LAK ΔSCF on r2SCAN geometries run on a-InGaO (In:Ga = 1:2), Ga atom (neighbours O at 1.85, 1.87 and 1.88 Å; H at 1.60 Å; nearest metal Ga at 3.06 Å; 1.6 Å from the defect) at an O vacancy holding one H (charge +1; as H on metal; the missing O was bonded to 1 In and 2 Ga; nearest metals Ga at 1.8 Å, Ga at 1.9 Å, In at 2.1 Å, Ga at 3.0 Å and Ga at 3.3 Å) (remark: not checked against measurements; a learned potential made the glass; without the cell's charged background, about 0.2 eV higher per unit of positive charge) finished: core-electron binding energy shift ΔCEBE of Ga 2p from the Ga mean in the defect-free film = 0.30 eV